DFT (PBE) gives manganese(III) arsenate (space group Cmcm, No. 63) (remark: doubtful: the average over energy may be far from the value at the Fermi level itself, and can even change the other way) a degree of spin polarisation around E$_F$ of 95.82 %.

DFT (PBEsol) gives Ni$_2$Sc$_2$SnTe (space group R3m, No. 160) an a-axis lattice constant of 4.281 Å and a lattice constant c of 20.96 Å.

DFT (PBEsol) gives Ge$_9$Si$_5$ (space group Cm, No. 8) an a-axis lattice constant of 6.849 Å, a b lattice parameter of 3.954 Å and a lattice constant c of 22.71 Å.

DFT (PBE) gives the (11-20) surface of TaNbCN (space group R3m) (9.4 Å film) an electron work function of 3.9 eV.

DFT (r2SCAN) predicts that the AlCu (11$\bar{2}$0) surface (space group R$\bar{3}$m, No. 166) (4.1 Å thick film) has a mean nearest-neighbour (NN) spacing of 2.542 Å, a slab thickness between the outermost nuclei of 2.837 Å and a closest atom–atom distance of 2.480 Å.

DFT (PBEsol) predicts that the yttrium oxytelluride (100) surface (space group I4/mmm, No. 139) (9.7 Å thick film) has an electron work function of 3.4 eV.

RPBE gives Al$_2$InO$_6$Y (space group R3, No. 146) (remark: doubtful: it includes the strain energy of another functional's geometry) an E$_{form}$ of -2.4 eV per atom.

PET-OMat-S (machine-learned potential) predicts that the (111) surface of antifluorite Li2Se (space group Fm-3m) (6.9 Å film) has a surface formation energy of 0.3 J/m^2.

rSCAN predicts that GeO$_4$Pb (space group Cmmm, No. 65) has a computed ε(lowest unoccupied) − ε(highest occupied) of 0.062 eV.

DFT (PBEsol) gives the F$_3$ISn$_2$ (110) surface (space group Cmcm, No. 63) (8.1 Å thick film) a mean nearest-neighbour (NN) spacing of 2.332 Å, a slab thickness between the outermost nuclei of 6.936 Å and a closest atom–atom distance of 2.129 Å.

PBE+D3 predicts that AsBeGeP (space group I2$_1$2$_1$2$_1$, No. 24) has a direction-averaged hole mass m$_h$ (harmonic mean) of 0.201 mₑ.

HSE06+D3(BJ)-ATM gives the Mg$_3$O$_4$Zn (11$\bar{2}$0) surface (space group R$\bar{3}$m, No. 166) (4.5 Å thick film) an ionisation energy of 5.1 eV.